Compound & Space group & Case & Method & Result \\
\hline
Ta₅Zr & #65 & on the lattice of Ta5Nb & rev-vdW-DF2 & theoretical band gap E_g 0.00 eV \\
PtPdAgSi & #99 & - & PBEsol & atomic volume 14.7 Å^3/atom \\
MgLa2SnO6 & R-3 & +2.4% uniaxial strain along [0001], other dimensions held & HSE06 & theoretical minimum direct band gap 6.047 eV; energy difference ΔE with respect to the unstrained lattice 5.308 meV per atom; uniaxial tensile stress (negative in compression) 5.364 GPa \\
ScTaO4 & I-4m2 & - & PBEsol & atomic volume 13.1 Å^3/atom \\
ZrV₃B₄ & #25 & - & r2SCAN & mass density 5.878 g/cm³; mean NN distance 2.039 Å; unit-cell parameter a 3.026 Å; unit-cell parameter b 3.131 Å; c-axis lattice parameter 8.568 Å; average distance from the V site to its first coordination shell 2.271 Å \\
CsRbAuF₆ & #8 & +3% biaxial strain in the (010) plane & PET-MAD-S 1.6 (machine-learned potential) & atomic volume 18.4 Å^3/atom \\
Hf₄TeSe₃ & #107 & - & r2SCAN+D3(BJ) & atomic volume 21.1 Å^3/atom \\
SnHfSi₂O₈ & #10 & - & LDA & theoretical minimum direct band gap 1.746 eV \\